Simulation summary

compound & space group & system & method & remark & result \\
\hline
ZrNi₄Cu & F4̄3m & - & TM & - & mean density of states in a window of roughly ±0.4 eV centred on EF 0.698 states/eV per atom \\
(101̄0) KBiS₂ surface & P3̄m1 & 10.5 Å thick film & DFT-PBEsol & - & E_vac − E_VBM 5.0 eV \\
(110) Co₂AlSi surface & P4/mmm & 15.2 Å thick film & DFT (LDA) & - & E_vac − EF 5.1 eV \\
CrSbS3 & Pnma & (001) surface, 6.3 Å film & mBEEF & - & E_vac − E_CBM 4.1 eV \\
Zr₄Co₇Ge₆ & Im3̄m & Ga substituting for Co (6-fold site), site fraction 1/14 & DFT-PBEsol & - & energy of substitution 2.2 eV \\
HfTiCo₂Cu₂Al₂ & P4̄m2 & neutral Al-on-Cu antisite defect, 32-atom supercell, elemental reference states & DFT-r2SCAN & - & formation energy -0.2 eV \\
CaFAt & P4/nmm & 2D form, 3 monolayers & HSE06+D3 & - & average nearest-neighbor distance ⟨dNN⟩ 2.707 angstrom; geometric thickness (center to center of the outermost atoms) 25.34 angstrom; mean interlayer distance 9.635 angstrom \\
(100) K₂PdS₂ surface & Immm & 5.4 Å thick film & HISS & - & computed band gap 0.0 eV \\
(112̄0) KRhSe₂ surface & P3̄m1 & 9.6 Å thick film & DFT-r2SCAN & - & E_vac − E_CBM 3.4 eV \\
InAl₃B₂As₆ & P1 & Hg substituting for B (site 1 of 2), site fraction 1/4 & r²SCAN+D3(BJ)-ATM & doubtful: a reported test of magnetic order or of stability may not show what is said of it & energy of substitution -0.7 eV \\
Te2SeO7 & Pmn21 & - & r²SCAN+D3(BJ) & - & electron effective mass 1.22 m_0 \\
K₂H₆CoP₂O₈ & C2/m & N substituting for O (2-fold site), site fraction 1/16 & r²SCAN+rVV10 & - & net spin magnetic moment per cell 5 Bohr magnetons; largest single-site spin moment (m_max) 2.659 Bohr magnetons \\
(010) ScTaCo₂Bi₂ surface & Pmn2₁ & 8.6 Å thick film & DFT-r2SCAN & doubtful: the gap is so narrow that the bands may be crossed or inverted & computed band gap 0.1 eV \\
CoPt2 & Cmcm & (001) surface, 3.8 Å film & optPBE-vdW & doubtful: it includes the strain energy of another functional's geometry & surface formation energy 2.1 J m⁻² \\
TiRhCu2 & I4/mmm & (100) surface, 7.1 Å film & DFT-r2SCAN & - & surface formation energy 2.2 J m⁻² \\
CsReCl6 & - & (11-20) film, about 14 Å thick (on the ordered crystal's own axes), with Br for the outermost Cl & DFT-r2SCAN & - & E_vac − EF 6.4 eV \\
TaMoRh₈ & Cmmm & - & DFT-r2SCAN & - & V/N 14 Å3/atom \\
(112̄0) CoCu₂Al₄ surface & R3̄m & 6.9 Å thick film & DFT (LDA) & - & magnetic moment per atom 0.0 μB/atom \\
Li3ZnAg3 & Amm2 & - & DFT-r2SCAN & - & V/N 15 Å3/atom \\
Ta₄Nb₄Mo & - & (110) slab, ca. 14 Å thick, in the ordered crystal's own setting, outermost Nb sites occupied by V & DFT-r2SCAN & - & E_vac − EF 4.6 eV \\
Ti4Ru & R-3m & (11-20) surface, 8.8 Å film & DFT-r2SCAN & - & computed band gap 0.0 eV \\
Pt4Ni3Sn & I4/mmm & (100) surface, 3.9 Å film & DFT-HSE06 & doubtful: the cells may be in different spin or electronic states, so their differences needn't come from the stated change & mean density of states in a window of roughly ±0.2 eV centred on EF 0.345 states/eV per atom; spin polarization P close to the Fermi level -18.11 %; largest single-site spin moment (m_max) 1.322 Bohr magnetons \\
Mg₂Y₃Sc & - & (101) slab, thickness ≈ 14 Å, indexed as {301} in the underlying tetragonal cell, In substituted for the outermost Mg & DFT-HSE06 & - & E_vac − EF 3.6 eV \\
(010) AgMnO₂ surface & C2/m & 8.6 Å thick film & DFT-PBEsol & not the ground state & magnetic moment per atom 1.0 μB/atom \\